DFT results

| formula | space group | case | method | remark | result |
|---|---|---|---|---|---|
| Co<sub>2</sub>CuRu | C2/m | +3.6% axial strain along [010] at fixed cross-section | DFT (PBEsol) | not the ground state | net spin moment 0.7 Bohr magnetons per atom |
| ScNbC2 | R-3m | +1% biaxial strain in the (0001) plane | MACE-MPA-0 (machine-learned potential) | - | volume 12 Å³ per atom |
| SnZnS2 | Pm | - | DFT-LDA | - | volume 23 Å³ per atom |
| AgAl<sub>6</sub>CoCu<sub>2</sub> | P3m1 | +1.6% [0001] uniaxial strain | DFT (PBEsol) | - | density of states N(E) averaged over approximately E<sub>F</sub> ± 0.2 eV 0.215 states/eV per atom; applied uniaxial stress (σ > 0 for tension) 3.635 GPa |